| Formula | Symmetry | Theory | Minimum optical phonon frequency ω_min at the Γ point (imaginary modes negative) [cm^-1] |
|---|---|---|---|
| MgCd4S5 | I-4m2 | GGA-PBEsol | 42.20 |
| Y2PdSe | R-3m | SevenNet-l3i5 (machine-learned potential) | 77.55 |
| Cd3Hg2S3Se2 | C2 | PET-MAD-S 1.6 (machine-learned potential) | 27.23 |
| IrAl2 | Cmcm | MACE-MPA-0 (machine-learned potential) | 67.24 |
| Cs2HgF6 | Fm-3m | SevenNet-0 (machine-learned potential) | -36.37 |
| MgTa4Rh5 | P4/mmm | SevenNet-l3i5 (machine-learned potential) | 28.48 |
| Fe4Ir | I4/m | PET-OMat-S (machine-learned potential) | 147.8 |
| BeHgS2 | R3m | MACE-MPA-0 (machine-learned potential) | 67.01 |
| Mg2PtAl | P63/mmc | EAM (force field) | -36.00 |
| CoNi3Cu2 | P4mm | GGA-PBEsol | 102.7 |
| NbV5W4 | P4/mmm | MACE-MPA-0 (machine-learned potential) | 38.35 |
| Zn2SnSiAs4 | I-42m | GGA-PBEsol | 63.55 |
| Fe2CoGe | F-43m | GGA-PBEsol | 217.9 |
| TaNb2VN4 | P3m1 | GGA-PBEsol | 122.1 |
| SrBiF5 | C2/c | SevenNet-l3i5 (machine-learned potential) | -29.59 |
| Rb3RhH6 | Fm-3m | GGA-PBEsol | 77.92 |